DFT results

The reaction In-O + NH3 → In-NH2 + H-O of one molecule with one In-O bond in non-crystalline InGaZnO₄ (in the reaction product, at one In–O bond (2.09 Å) selected for a low-lying transition state, attacked In with 5 O neighbours, leaving O with 1 Zn and 2 In neighbours at 93° and 132° to the bond) was studied in r2SCAN+rVV10 (remark: a learned potential made the glass; other bonds change too), where its distance from the attacked In to the leaving O equals 5.08 Å, its distance from the attacked In to the molecule's N equals 2.13 Å, its distance from the molecule's N to the transferred H equals 2.32 Å and its distance from the leaving O to the transferred H equals 0.97 Å.